Computed values

delafossite AgScO2 / DFT (r2SCAN) / average volume per atom: 13.8 Å³/atom
PbReO4Cl(1 1 0) slab (Pmn2_1) / r²SCAN+rVV10 / depth of the valence band maximum below the vacuum level in semilocal DFT: 8.74 eV / electron affinity (semilocal DFT): 4.82 eV
CdAl2O(BO3)2 (R32) / r²SCAN+rVV10 / enthalpy of formation: -2.70 eV atom⁻¹
Pt overlayer on Pd/Re(0001) held at 150 °C / VASP (RPBE) / minimum site-exchange energy with the second layer: -0.10 eV / desorption temperature (Td): 388 K / adsorbed CO coverage: 0.25 ML
LiBaPt(1 0 0) slab (Pnma) / DFT (r2SCAN) / surface energy: 0.69 J/m²
Ta2NbBi (I4/mmm) / r²SCAN+rVV10 / average volume per atom: 21.7 Å³/atom
SiF2BrI as modeled / our DFT code (PBE-D3) / U_latt: 48.2 kJ mol⁻¹ / molar volume (VM): 82.9 cm³/mol / density: 3.29 g/cc
MgCN2 (R-3m), interstitial hydrogen atom / DFT (r2SCAN) / binding energy of an extra hydrogen atom to the host lattice: -2.34 eV / ΔV on adding one H atom: 2.2 Å3 / ΔM_tot of the cell on adding one H atom: 1 Bohr magnetons
fcc Th(1 0 0) slab / DFT (PBE) / surface energy: 1.14 J/m²
Al2TeS2 (Cmc2_1), phosphorus-on-sulfur substitution / r²SCAN+rVV10, against HSE06's band edges / donor level below the CBM: 3.09 eV / dopant acceptor level above the valence band maximum: 0.89 eV / ionisation energy of the defect's deepest level with respect to the closer band edge: 0.89 eV
spinel Li2ZnCl4 / DFT (r2SCAN) / electronic part of the relative permittivity at the r²SCAN level: 2.97
Th2N2Se(01-12) slab (P-3m1) / DFT (r2SCAN) / surface energy: 1.02 J/m²
KBa2Pt (P3m1) / r²SCAN+rVV10 / enthalpy of formation: -0.47 eV atom⁻¹
AgCuZnCl4 (Pc), (010) surface / the study of adsorption in HSE06+D4 (starting from r²SCAN's structures) / CO adsorption energy (HSE06+D4): -0.79 eV
LaRh (Fm-3m), (331) surface / DFT (PBE) / WF: 2.68 eV
Rh(111), 120 °C, 100 Pa / RPBE / minimum site-exchange energy with the second layer: 0.00 eV / activation energy of the reaction between O and H atoms: 1.20 eV / OH + H reaction barrier: 0.82 eV
Li2SiO3 (Cmc2_1) / evGW0 from r²SCAN / smallest direct gap from eigenvalue self-consistent GW0: 9.65 eV
NiPdO4 (P2/c) / r²SCAN+rVV10 / total magnetic moment per atom: 0.00 μB per atom
Na2TaIrSb2(0 0 1) slab (P-4m2) / r²SCAN+rVV10 / surface energy: 0.33 J/m²
rhombohedral TmOF, ion: Cu, by: interstitial, directions: 1 / r²SCAN (on a learned potential's structures, which DFT didn't relax again where its forces were small, with any size correction from that potential's own relaxations) / Em(Cu_i): 1.93 eV
HfO2: monoclinic HfO2 with 2 F and 1 Ti added, and 1 Hf and 1 O removed, structure 6350b9 / our DFT code (PBEsol) / energy difference ΔE with respect to the starting configuration: -0.93 eV
Ga2In2As3Sb on InAs (ε = −1.2%) with cation-first stacking / our DFT code (r²SCAN) (remark: positive if it keeps its carrier in the second material) / valence band offset (VBO): -0.0816 eV / conduction-band discontinuity ΔEC: 0.0533 eV
Cs3Pb2F11 (I4/mmm) / a fit to the RPA's screening (on r²SCAN's bands) / range-separation parameter: 1.29 Å⁻¹
CsCl-type LiMg / DFT (PBE) / enthalpy of formation: -0.06 eV atom⁻¹